Computed values

crystal & symmetry & case & method & remark & result \\
\hline
trigonal Zr-Pt-Au-Al compound Zr3Pt2AuAl3 & P31m, #157 & neutral gold vacancy (V_Au), 54-site supercell, all Δμ = 0 relative to the elemental phases & HSE & doubtful: it includes the strain energy of another functional's geometry & formation energy 2.9 eV \\
monoclinic ordered Hf0.875Ti0.125C & C2/m, #12 & substitutional scandium on the hafnium site (Sc_Hf) (site 4 of 4), dopant: Sc, 14.3% & HISS+SOC & - & density of states within about 0.4 eV of the Fermi level 0.160 states/eV per atom \\